Simulation summary

rev-vdW-DF2 gives penetration of atomic oxygen into the aluminum-terminated (100) surface of RuAl (O_ads → O_sub for the weakest-bound of 4 adatoms per cell (5.6 atoms nm⁻²), minimum-energy sites, subsurface site taken within the first 2.15 Å, coadsorbates staying on the surface) (remark: not checked against measurements; rough, as the saddle is mainly a motion of other atoms; the saddle leads to a state with another adatom moved) a zero-point correction to the barrier of 0.01 eV and a rate prefactor (300 °C) of 3.7e+12 s⁻¹.